Task: estimate the HSE result for Zr at the Y position (Zr_Y) in monoclinic GeInS4Y in P2_1 (1/4 substitution).
Answer: computed widest band gap in the vicinity of the Fermi level 1.269 eV, computed energy gap between occupied and unoccupied states 0.893 eV, total magnetization of the cell 1 μ_B and largest atomic spin magnetic moment 0.557 μ_B

Task: estimate the r²SCAN result for Cu at the Ag position (Cu_Ag) in tetragonal silver lanthanum molybdate (LaAgMo2O8) in I-4 (1/4 substitution).
Answer: length of lattice vector a 5.358 Å, unit-cell parameter c 11.55 Å, mean dopant–neighbour distance over the 8 closest atoms 2.557 Å and per-atom volume change ΔV/V_0 -0.829 %

Task: estimate the SevenNet-0 (machine-learned potential) result for Sc at the Y position (Sc_Y) in hexagonal yttrium disilicide (1/8 substitution).
Answer: substitutional energy 0.4 eV

Task: estimate the DFT-LDA result for orthorhombic Al3PtRu2(100) in Cmmm (8.4 Å slab).
Answer: computed bandgap 0.0 eV

Task: estimate the GGA-PBEsol result for Mg at the Sn position (Mg_Sn) in orthorhombic CaGa2Sn in Pnma (1/8 substitution).
Answer: density of electronic states g(E) within roughly 0.4 eV on either side of the Fermi level 0.286 states/eV per atom

Q: What does HSE give for In substituting for Bi in Y2BiO2 in I4/mmm (20% In)?
A: The density of electronic states g(E) within roughly 0.4 eV on either side of the Fermi level is 0.141 states/eV per atom.

Task: estimate the r²SCAN-L result for a neutral Sb antisite on the As site (Sb_As) (site 5 of 6) in monoclinic As6Ga7Sb in Cm (relative to the pure elements, supercell of 42 atoms) (remark: doubtful: it includes the strain energy of another functional's geometry).
Answer: defect formation enthalpy ΔH_f 0.6 eV

Q: What does GGA-PBEsol give for cubic F6FeY in Fm-3m?
A: The magnetic moment is 0.6 μ_B/atom.

Q: What does WC give for Pt3Al in P4/mbm?
A: The density of electronic states g(E) within roughly 0.4 eV on either side of the Fermi level is 0.529 states/eV per atom.

Q: What does r²SCAN give for tetragonal CuMg4Zn(100) in I422 (6.5 Å slab)?
A: The surface formation energy is 1.0 J m-2.

Task: estimate the PET-OMat-S (machine-learned potential) result for tetragonal Al3CuNiPt3 in I4mm.
Answer: Voigt–Reuss–Hill shear modulus 51.05 GPa, VRH Young's modulus 137.4 GPa, highest Γ-point phonon frequency of the simulation cell 405.8 cm^-1, formation energy referenced to the P4mm phases of Pt3Cu2Al3 and Pt3Ni2Al3 1.181 meV per atom, Poisson's ratio (Voigt–Reuss–Hill average) 0.346 and longitudinal wave speed c_L in a polycrystal 4.349 km/s

Task: estimate the DFT-LDA result for Bi at the Cd position (Bi_Cd) in tetragonal copper cadmium germanium selenide (1/5 substitution) (remark: doubtful: the moment doesn't fit the electron count, so bands are partly filled on this k-mesh).
Answer: total magnetization of the cell 0.624 μ_B and largest atomic spin magnetic moment 0.181 μ_B